| formula | space group | system | theory | remark | result |
|---|---|---|---|---|---|
| cubic Ir | No. 225 | step along [001] on the (110) surface, not reconstructed, height of one monolayer | DFT (PBEsol) | the same calculation in r2SCAN+rVV10 missed its lab check; not converged with the slab's thickness or the k-mesh | step formation energy per length (extrapolated to an isolated step from terraces 4.1 to 14.9 Å wide) 76.8 meV/Å |
| 6-coordinate surface site on α-AlF$_{3}$(01-12) | - | reaction Al(acac)* + F* + Hacac(g) → Al(acac)2* + HF(g) at a top Al atom (originally bonded to 6 F), 1.92 nm^2 surface supercell | ωB97M-V//r²SCAN+rVV10 | not checked against measurements; a state may be metastable | reaction energy of the ligand's uptake -0.26 eV |
| amorphous indium-zinc oxide (1:1 In:Zn) | - | O atom (neighbours Zn at 1.93 Å (which has 4 O), Zn at 1.95 Å (4 O), Zn at 2.17 Å (4 O), In at 2.20 Å (5 O); 2.61 Å from the defect) at an O vacancy (charge +2; the missing O was bonded to 1 In and 3 Zn; nearest metals In at 1.9 Å, Zn at 2.2 Å, Zn at 2.6 Å, Zn at 3.0 Å and Zn at 3.3 Å), broadening width 1 eV, energies corrected to reproduce the experimental peak in ZnO | r²SCAN with half a core hole | not checked against measurements; a learned potential made the glass; includes a lasting rearrangement of the glass | peak cross-section of the O K-edge absorption (1st of 4 peaks) 1.31 Mb; peak cross-section of the O K-edge absorption (2nd of 4 peaks) 0.98 Mb; peak cross-section of the O K-edge absorption (3rd of 4 peaks) 0.48 Mb; peak cross-section of the O K-edge absorption (4th of 4 peaks) 0.54 Mb |
| amorphous In-Ga-Zn oxide (In:Ga:Zn = 1:4:1) | - | O atom (bonded to 1 In and 2 Ga; 3.75 Å from the defect) at interstitial H (charge -1; as a hydroxyl; nearest metals Ga at 2.3 Å, Ga at 2.5 Å, Ga at 2.5 Å, Ga at 2.9 Å and In at 3.3 Å) | LAK on r²SCAN geometries | such values missed their lab check; a learned potential made the glass; metals trap two of the electrons, and in HSE06 such forms are almost never as stable as charge +1; includes a lasting rearrangement of the glass | quadrupole coupling C_Q of ¹⁷O 5.16 MHz |
| Si$_{28}$B$_{6}$P$_{4}$O$_{75}$ model of BPSG with three B and two P for every 14 Si | - | reaction P-O + HBr → P-Br + H-O of one molecule with one P-O bond, averaged over 3 representative bonds | PBE0-D3(BJ) on r²SCAN+rVV10 geometries | the same calculation in r2SCAN+rVV10 missed its lab check on reaction energies; the glass is a bond-switching model; at some sites it includes a lasting rearrangement of the glass | reaction energy (from the free gas and the empty glass, negative if favourable) 0.78 eV |
| vapor-phase protonolysis of Ta(N(CH$_{3}$)$_{2}$)5 with H$_{2}$O$_{2}$, yielding Ta(N(CH$_{3}$)$_{2}$)4(OOH) + HN(CH$_{3}$)$_{2}$ | - | - | ωB97X-D3(BJ) | - | Ta-O distance (new bond in the first product) 2.02 Å; Ta-O Mayer bond order (new bond in the first product) 1.14; Hirshfeld charge on the Ta in the first product 0.71 e; H-N distance (new bond in the second product) 1.01 Å; H-N Mayer bond order (new bond in the second product) 0.98 |
| dissociation step *CH$_{2}$C(O)CHC(CH)O → *CH$_{2}$C(O)CHCO + *CH on the (111) facet of Pt | - | - | RPBE//rev-vdW-DF2 | - | activation barrier from the adsorbed reactant 0.93 eV |
| β-Si$_{3}$N$_{4}$(0001) surface terminated with 6.0 NH$_{2}$ and 6.0 NH per nm² | - | band of the wag of NH2 bonded to Hf and Si (the lower in wavenumber of 2 such; one mode per cell) at the reacting site before the step N-HfCl2(NH2)* + NH3 → N-HfCl(NH2)2* + HCl (earlier: HfCl4 binds at N-H and loses Cl as HCl, then NH3 replaces the grafted group's Cl with NH2, releasing HCl), supercell cross-section 1.5 nm² | r²SCAN+rVV10 | not checked against measurements | infrared intensity (per cell, field normal to the surface) 82 km/mol |
| perovskite SrTiO3 with 2 Bi for Sr and 2 Sc for Ti in 8 formula units | - | one quasi-random cell, stress-free, space group Cc | r²SCAN+rVV10 | not checked against measurements | effective coordination number of Sr 9.6; largest displacement of Sr from its ideal site 0.23 Å; mean bond length of Ti 1.944 Å; shortest bond of Ti 1.841 Å; effective coordination number of Ti 5.5; largest displacement of Ti from its ideal site 0.22 Å |
| 4H-SiC | No. 186 | C antisite on the Si site paired with a vacancy on the Si sublattice, Si h site and Si k site, spin polarization 2 μB at q=0, 3 μB at q=-1, metastable atomic arrangement at q=0 | HISS + one-dimensional multiphonon theory with HSE06 coupling | may be a broken-symmetry spin state; the spin is unsure; other routes probably dominate; such values missed their lab check badly, and real capture can be far faster | direct multiphonon capture cross-section at 300 K (hole capture at charge -1) 6.3e-23 cm² |
| hexagonal TiB$_{2}$ | No. 191 | diffusion of interstitial Mn | PBEsol on r²SCAN geometries | not checked against measurements | migration barrier (within the (001) plane) 0.38 eV; upper bound on the migration barrier (in all three dimensions) 1.99 eV |
| wurtzite ZnO | No. 186 | Si substitutional on Zn paired with a Sn substitutional on Zn, charge +2, Cs symmetry, local vibrational mode: the 4th highest of 6, mostly of atoms other than the defect's Si | r2SCAN meta-GGA | its lab check passed, but had no case like this | harmonic wavenumber 777 cm-1; harmonic wavenumber (³⁰Si in place of ²⁸Si at the defect's Si) 775 cm-1 |
| alpha-Al2O3 | R-3c | Mg on Al's site next to Si on Al's site, charge +1, spin 1/2, about C1 symmetry, nucleus: O with 3 Al at 1.85 to 1.92 Å and 1 Mg at 2.09 Å, 2.68 Å from the atom with the most spin | r²SCAN on HSE06 geometries | - | quadrupole coupling eQVzz/h of ¹⁷O 2.99 MHz; net spin on the atom (in its Voronoi cell) 0.032 electrons |
| alpha-quartz SiO$_{2}$ | - | C substitutional on O paired with a P substitutional on Si, net spin moment: 1 μB for charge +2, 2 μB for charge +1, metastable defect configuration for charge +1 | HSE06 hybrid DFT | one charge is never the lowest (negative U); it has rearranged away from the named sites; a lower electronic state was found; the pair isn't bound at some charges; one vibration describes it poorly; such values missed their lab check | Huang Rhys factor (charge +2, from the geometry of charge +1) 73; effective phonon energy (charge +2, along the +2/+1 configuration coordinate) 24 meV; Huang Rhys factor (charge +1, from the geometry of charge +2) 160; effective phonon energy (charge +1, along the +2/+1 configuration coordinate) 16 meV; emission width at 0 K (hole capture at charge +1) 0.52 eV |
| polar Pca2₁ phase of Hf$_{0.5}$Zr$_{0.5}$O$_{2}$ with 6.25 cat.% Sr and 12.5 cat.% Nb | - | no applied stress, one quasirandom Hf$_{13}$Zr$_{13}$Nb$_{4}$Sr$_{2}$O$_{64}$ supercell, single-domain homogeneous reversal by way of the T phase (P4_2/nmc) | r²SCAN+rVV10 | not checked against measurements; probably an upper bound | switching barrier 39.4 meV per formula unit |
| MgZnO$_{2}$, Pmc2₁ phase, with 6.25% of Mg replaced by W (1.3 × 10^21 cm^-3) | - | ordered alloy, periodic array of neutral dopants, at the undoped r2SCAN lattice, site symmetry m | r2SCAN meta-GGA | not checked against measurements; another form is close in energy, and other methods may prefer it | mean linear lattice strain if the cell were freed 0.405 %; lattice strain along a if the cell were freed -0.052 %; lattice strain along b if the cell were freed 0.532 %; lattice strain along c if the cell were freed 0.736 %; linear lattice strain per dopant density 3.06 Å³; calculated change in the band gap from the dopants' lattice strain alone -0.052 eV |
| silver interstitial in amorphous Zr$_{2}$Al$_{2}$O$_{7}$ | - | charge +1, Fermi level at the gap centre, ⟨lowest-energy site⟩ averaged over the simulation cells | DD-PBE0 on r²SCAN geometries | not checked against measurements; a learned potential made the glass | solution energy (against a free Ag atom) -0.79 eV |
| hydroxylated anatase TiO$_{2}$(001) slab with 4.7 terminally bound OH per nm² of surface | - | surface Ti atom (bonded to 6 O; 1.5 Å below the adsorbate-free surface's top heavy atom) beside reacted NF3 (split into NO (with O from the slab, with no bond to the surface) and 3 × F (on Ti)), at a coverage of 0.78/nm² | HSE06 ΔSCF on r²SCAN+rVV10 geometries | its lab check passed, but had no case like this; the real surface's full reconstruction is left out; its calibration, in a metal, may not carry over; other products may be lower; less sure for a transition metal in a compound | core-level Ti 2p3/2 binding energy (from the vacuum level of the adsorbate-free surface, calibrated to one measured line) 463.72 eV |
| reaction Rh(acac)(cod)* → Rh(cod)* + acac* on Rh(111) precovered with 10.2 Si per nm² | - | 1.57 nm² cell, acac: acetylacetonate, cod: 1,5-cyclooctadiene | RPBE//rev-vdW-DF2 | only an estimate, as no saddle converged; it binds differently on the clean surface; the clean surface's value is doubtful | energy of the transition state less that on the clean surface, both relative to the gas -1.68 eV |
| amorphous gallium-zinc oxide (5:1 Ga:Zn) | - | O atom (bonded to 3 Ga; 3.15 Å from the defect) at an O vacancy (charge +2; the missing O was bonded to 3 Ga; nearest metals Ga at 2.1 Å, Ga at 2.6 Å, Ga at 2.7 Å, Ga at 2.9 Å and Ga at 3.8 Å) | r2SCAN meta-GGA | not checked against measurements; a learned potential made the glass; includes a lasting rearrangement of the glass; without the cell's charged background, about 0.2 eV higher per unit of positive charge; with the core hole its sign may differ | initial-state O 1s binding-energy shift (relative to its element's mean in the defect-free film) 0.18 eV; initial-state O 1s binding-energy shift (relative to the same atom without the defect) 0.40 eV |
| Li-for-Cu substitution in amorphous Cu$_{50}$Ta$_{50}$ | - | averaged over sites | r2SCAN meta-GGA | a learned potential made the glass | Bader charge of Li 0.81 e; Bader volume of Li 2.8 Å³; magnetic moment of Li 0 μB; distance from Li to its nearest atom 2.34 Å |
| amorphous gallium-zinc oxide (1:2 Ga:Zn) | - | Zn atom (bonded to 3 O and 1 H; to 4 O without the defect; 1.97 Å from the defect) at an O vacancy holding two H (charge 0; as two H on metals; the missing O was bonded to 1 Ga and 3 Zn; nearest metals Ga at 1.8 Å, Zn at 2.1 Å, Zn at 2.2 Å, Zn at 3.1 Å and Zn at 3.2 Å) | HSE06 on r²SCAN geometries | such values missed their lab check; a learned potential made the glass; includes a lasting rearrangement of the glass | quadrupole coupling C_Q of ⁶⁷Zn 40.9 MHz |
| antiparallel bilayer of GaSe-type AlSe midway between AbbA BaaB and AbbA CbbC stacking | - | registry given bottom first, anions in caps | optB86b-vdW | not checked against measurements; sensitive to the choice of valence shells | energy relative to AbbA BaaB stacking 12.67 meV per unit cell; interlayer spacing between the facing atomic planes 3.384 Å |
| AlN(10-10), with one NH2 on each top Al and one H on each top N | - | band of the rock of NH2 bonded to Al and Mo (one mode per cell) at the reacting site after the step N-H* + MoO2Cl2 → N-MoO2Cl* + HCl, 0.9 nm² cell | r²SCAN+rVV10 | the product may have lower forms; less sure, as it couples to atoms that were held | share of the named motion in the band 61 % |
| gaseous Ti(CF3)(OMe)3 | - | name: trimethoxo(trifluoromethyl)titanium | G0W0@ωB97X-D3(BJ)//ωB97X-D3(BJ) | not checked against measurements | binding energy of occupied level 13 (counted from the highest, with levels of like energy grouped) 22.3 eV; binding energy of occupied level 14 (counted from the highest, with levels of like energy grouped) 30.6 eV; binding energy of occupied level 15 (counted from the highest, with levels of like energy grouped) 36.7 eV; binding energy of occupied level 16 (counted from the highest, with levels of like energy grouped) 39.1 eV |
| the reaction HCHO* → CH2* + O* on Mo(110) precovered with 6.2 I per nm² | - | 1.12 nm² cell | RPBE//rev-vdW-DF2 | - | activation barrier from the adsorbed reactant 0.43 eV; reverse activation barrier from the separately adsorbed products 2.16 eV; energy of the transition state less that on the clean surface, both relative to the gas 1.26 eV |
| gaseous ZrO2 | - | name: zirconium dioxide | PBE0-D3(BJ)//ωB97X-D3(BJ) | - | adiabatic electron affinity 1.62 eV |
| TaC | Fm-3m | Cr on Ta's site | PBEsol on r²SCAN geometries | not checked against measurements | solution energy (against bulk Cr and bulk Ta) 1.88 eV |
| short-circuited NiSi$_{2}$(111)/wz-Al$_{0.86}$B$_{0.14}$N(0001)/NiSi$_{2}$(111) heterostructure with each electrode terminated by its Si plane | - | t = 8 cation planes, chain-ordered alloy with zigzag chains of the less abundant cation, fluorite NiSi$_{2}$ lattice-matched to the film by strain, abrupt single-domain model | LDA on r²SCAN+rVV10 geometries | the same calculation in r2SCAN+rVV10 missed its lab check; the electrode is strained by up to 5.8%; an electrode reconstructed; includes any change in the interface's bonding | change in the electron barrier on polarization switching (pointing away from the electrode minus toward it) -0.59 eV |
| a shorted capacitor of wurtzite AlN (0001) between Ti-ended TiN(111) electrodes | - | 8 cation planes thick, rock-salt TiN strained to fit the film, abrupt single-domain model, with 1 N added for each outermost cation at its top interface, at the top electrode | r²SCAN+rVV10 | this method missed its lab check; an electrode reconstructed; includes any change in the interface's bonding | change in the electron barrier on polarization switching (pointing away from the electrode minus toward it) 0.75 eV; effective screening length 0.025 Å |
| H$_{3}$PO$_{4}$-mediated aqueous cleavage of the Si-O bond, deposited-SiO$_{2}$ cluster model Si(OH)$_{3}$-OCH$_{3}$ | - | associative attack at 1 molar etchant, with 3 more water molecules included explicitly | LC-ωPBE-D3(BJ)/SMD//B3LYP-D4 | this method missed its lab check | Gibbs energy barrier at 25 °C (largest rise from the reactants or any minimum reached first) 63.3 kJ/mol; log10 of the Eyring rate per bond in s⁻¹ (25 °C, 1 mol/L of etchant) 1.7 |
| zinc-blende GaP | F-43m | Si on Ga's site next to Zn on Ga's site, charge 0, Cs symmetry | r2SCAN meta-GGA | - | mean distance from Si to 4 P neighbours (for the defect's Si, 64-site cell, one k-point) 2.285 Å; net spin moment 0 μB |